DFT results

According to GGA-PBEsol, CoCuAl4 [No. 97] has a density of states within about 0.4 eV of the Fermi energy of 0.493 states/eV per atom. At the WC level, CoMnP [No. 62] shows a density of states within about 0.4 eV of the Fermi energy of 0.517 states/eV per atom, a spin polarization near EF of -18.57 % and a largest on-site spin moment of 2.708 Bohr magnetons. According to PW91, HfTi2N3 [No. 164] has a density of states within about 0.4 eV of the Fermi energy of 0.387 states/eV per atom. At the GGA-PBEsol level, the point defect Mn_Fe in bcc Fe [No. 229] (6.25% Mn) shows a density of states within about 0.4 eV of the Fermi energy of 0.980 states/eV per atom, a spin polarization near EF of 35.82 %, a net μ_spin per cell of 32.47 Bohr magnetons and a largest on-site spin moment of 2.319 Bohr magnetons.